At the r²SCAN with HSE06 band edges level, ZrNi2Ga on InGaAs2(001) (remark: this method failed its lab check) shows an electron injection barrier of -0.21 eV and a hole injection barrier of 0.72 eV.